| crystal | case | functional | remark | result |
|---|---|---|---|---|
| bare Ru(0001) slab | reaction PhNMe2 → C8H10N* + H* (by C-H scission; PhNMe2 = N,N-dimethylaniline), 1.01 nm² surface unit cell | optB88-vdW//r²SCAN+rVV10 | not checked against measurements | reaction energy (from the separated reactants to the adsorbed products) -2.95 eV |
| Mo(C6H6)(CO)* dissociation into Mo(CO)* and C6H6* on Mo(110) | - | rev-vdW-DF2 | this method puts whole depositions too far uphill; close to its periodic image, so may depend on the cell's size | reaction energy (each species adsorbed separately) 0.44 eV |